First-principles data

formula; symmetry; system; method; remark; result
SiH; P3̄m1; nanosheet, 3 layers; rev-vdW-DF2; -; ionization potential (IP) 5.31 eV
W₂Mo₅; C2/m; -; MACE-MPA-0 (machine-learned potential); -; "Hill shear modulus 124.2 GPa; Young's modulus (Voigt–Reuss–Hill average) 330.7 GPa; Poisson's ratio ν_H in the Hill approximation 0.332; longitudinal sound velocity v_l (polycrystalline) 6.218 km/s; isotropic aggregate V_S 3.122 km/s; Debye temperature Θ_D from the average sound velocity 415.6 K"
ordered Ta₀.₅Nb₀.₅N; Imm2; -; PET-MAD-S 1.6 (machine-learned potential); -; "Hill shear modulus 214.6 GPa; Young's modulus (Voigt–Reuss–Hill average) 509.9 GPa"
Si3C2Ge; Imm2; (100) surface, 8.0 Å film; PET-OMAD-S (machine-learned potential); -; specific surface energy 1.62 J/m²
cubic PbF₂; -; (111)-oriented surface, 13.6 Å film; DFT-PBEsol; doubtful; "mean distance to the closest neighbouring atom 2.467 Å; shortest interatomic distance d_min 2.436 Å"
hexagonal MoP; -; (112̄0)-oriented surface, 6.4 Å film; DFT-PBEsol; -; work function Φ 4.61 eV
trirutile-type MgTa₂O₆; -; (001)-oriented surface, 18.4 Å film; HSE06@PBE; -; ionization potential (IP) 8.78 eV
alpha-Sc; -; (0001)-oriented surface, 20.6 Å film; DFT-PBE; -; "mean distance to the closest neighbouring atom 3.182 Å; film thickness t from the outermost nuclear positions 17.94 Å; shortest interatomic distance d_min 3.151 Å"
GaAlS₃; R3c; neutral S on the Al site, 40-atom cell, from the pure elements; r2SCAN+D3(BJ)-ATM; doubtful: it includes the strain energy of another functional's geometry; formation energy E_f 5.57 eV
CaZrSb2; R-3m; -; DFT-PBE; -; calculated bandgap 0.00 eV
ordered GeTe₀.₇₅Se₀.₂₅; R3m; -; DFT-PBEsol; doubtful: the gap is so narrow that the bands may be crossed or inverted; calculated bandgap 0.10 eV
Sn₂HfGeN₄; Cm; -; optB88-vdW; -; alloy formation enthalpy from the Ima2 parent compounds SnGeN₂ and SnHfN₂ -1.727 meV/atom